Simulation summary

Crystal, Case, Theory, Remark, Result
pair of neutral O and Sn atoms in vacuum, "lowest electronic state found, relative to the separated-atom limit", scalar-relativistic LDA, not checked against measurements, potential energy of interaction with the atoms 1.1 Å apart 35.08 eV; potential energy of interaction with the atoms 1.2 Å apart 17.79 eV; potential energy of interaction with the atoms 1.3 Å apart 6.846 eV; potential energy of interaction with the atoms 1.4 Å apart 0.150 eV; potential energy of interaction with the atoms 1.5 Å apart -3.775 eV; potential energy of interaction with the atoms 1.6 Å apart -5.926 eV
pair of neutral N and Hg atoms in vacuum, "lowest electronic state found, relative to the separated-atom limit", scalar-relativistic LDA, not checked against measurements, potential energy of interaction with the atoms 0.5 Å apart 878.1 eV; potential energy of interaction with the atoms 0.6 Å apart 485.4 eV; potential energy of interaction with the atoms 0.7 Å apart 276.0 eV; potential energy of interaction with the atoms 0.8 Å apart 162.2 eV; potential energy of interaction with the atoms 0.9 Å apart 97.81 eV; potential energy of interaction with the atoms 1 Å apart 59.67 eV
pair of neutral Sr and Tc atoms in vacuum, "lowest electronic state found, relative to the separated-atom limit", scalar-relativistic PBE0, not checked against measurements, potential energy of interaction with the atoms 1.3 Å apart 48.11 eV; potential energy of interaction with the atoms 1.4 Å apart 29.93 eV; potential energy of interaction with the atoms 1.5 Å apart 18.28 eV; potential energy of interaction with the atoms 1.6 Å apart 10.87 eV; potential energy of interaction with the atoms 1.8 Å apart 3.577 eV; potential energy of interaction with the atoms 2 Å apart 0.779 eV
an isolated pair of neutral S and Hf atoms, "lowest electronic state found, relative to the separate atoms", scalar-relativistic PBE0, "not checked against measurements; lacks spin-orbit coupling, which matters here", potential energy of interaction with the atoms 1.5 Å apart 9.702 eV; potential energy of interaction with the atoms 1.6 Å apart 3.567 eV; potential energy of interaction with the atoms 1.8 Å apart -3.198 eV; potential energy of interaction with the atoms 2 Å apart -5.704 eV